Computed values

Crystal	Symmetry	Functional	ΔHf [eV per atom]
YRu3Si2	P6/mmm	DFT (PBEsol)	-0.66